DFT results

formula  symmetry  case  method  remark  result
In3AlGa2P3Sb3  P31c, #159  -  PET-MAD-S 1.6 (machine-learned potential)  -  shear modulus (Hill average) 29.93 GPa; Young's modulus (Hill average) 76.24 GPa; highest zone-centre vibration of the computed cell 410.6 cm⁻¹; energy relative to the P31m order with 67% unlike pairs 0.000 meV/atom; Poisson's ratio (Hill average) 0.274; Vickers hardness (empirical estimate) 4.519 GPa
SrAg2BiF8  P-1, #2  -  SevenNet-l3i5 (machine-learned potential)  -  shear modulus (Hill average) 17.71 GPa; Young's modulus (Hill average) 47.31 GPa; Poisson's ratio (Hill average) 0.336; longitudinal speed of sound in a polycrystal 3.513 km/s; transverse speed of sound in a polycrystal 1.746 km/s; elastic Debye temperature 232.3 K
FeSiAl  I4mm  -  PET-OMat-S (machine-learned potential)  -  shear modulus (Hill average) 87.04 GPa; Young's modulus (Hill average) 214.8 GPa; elastic constant C11 194.0 GPa; elastic constant C12 102.6 GPa; elastic constant C13 102.4 GPa; elastic constant C33 208.7 GPa
Pd9Pb2Ge  P-3m1  -  PET-OMat-S (machine-learned potential)  -  shear modulus (Hill average) 41.62 GPa; Young's modulus (Hill average) 113.1 GPa; elastic constant C11 199.1 GPa; elastic constant C12 101.9 GPa; elastic constant C13 98.41 GPa; elastic constant C33 206.2 GPa
PbZrSe3  Pnma  -  PET-OMAD-S (machine-learned potential)  -  shear modulus (Hill average) 14.21 GPa; Young's modulus (Hill average) 36.24 GPa; Poisson's ratio (Hill average) 0.275; longitudinal speed of sound in a polycrystal 2.602 km/s; transverse speed of sound in a polycrystal 1.450 km/s; elastic Debye temperature 161.6 K
Zr2AuAl3  R-3m, #166  -  PET-OMat-S (machine-learned potential)  -  shear modulus (Hill average) 80.44 GPa; Young's modulus (Hill average) 197.0 GPa; elastic constant C11 223.6 GPa; elastic constant C12 52.24 GPa; elastic constant C13 72.50 GPa; elastic constant C33 233.5 GPa
AlCl3  R-3, #148  lattice parameters set to CoCl3 values  rev-vdW-DF2  -  shear modulus (Hill average) 21.31 GPa; Young's modulus (Hill average) 54.76 GPa; elastic constant C11 106.9 GPa; elastic constant C12 37.15 GPa; elastic constant C13 14.18 GPa
AgMnTiTe4  Imma, #74  -  MACE-MPA-0 (machine-learned potential)  -  shear modulus (Hill average) 9.62 GPa; Young's modulus (Hill average) 27.04 GPa; Poisson's ratio (Hill average) 0.406; longitudinal speed of sound in a polycrystal 3.168 km/s; transverse speed of sound in a polycrystal 1.261 km/s; elastic Debye temperature 139.6 K
TlLuTe2  P63/mmc  on the lattice of CsLuTe2  GGA-PBEsol  -  shear modulus (Hill average) 12.41 GPa; Young's modulus (Hill average) 30.02 GPa; elastic constant C11 41.52 GPa; elastic constant C12 9.04 GPa; elastic constant C13 4.73 GPa
Tl2BiSbO8  Immm, #71  -  MACE-MPA-0 (machine-learned potential)  doubtful: the cell is unstable against strain in DFT  shear modulus (Hill average) 42.47 GPa; Young's modulus (Hill average) 111.5 GPa; Poisson's ratio (Hill average) 0.313; longitudinal speed of sound in a polycrystal 4.339 km/s; transverse speed of sound in a polycrystal 2.263 km/s; elastic Debye temperature 309.3 K
Sr3ZrTi2O9  P-3m1  -  SevenNet-l3i5 (machine-learned potential)  -  shear modulus (Hill average) 90.08 GPa; Young's modulus (Hill average) 227.2 GPa; elastic constant C11 277.7 GPa; elastic constant C12 100.2 GPa; elastic constant C13 103.6 GPa; elastic constant C33 255.9 GPa
SrAuNi4  P-6m2  -  PET-OMat-S (machine-learned potential)  -  shear modulus (Hill average) 48.56 GPa; Young's modulus (Hill average) 126.7 GPa; elastic constant C11 151.0 GPa; elastic constant C12 68.35 GPa; elastic constant C13 84.92 GPa; elastic constant C33 210.8 GPa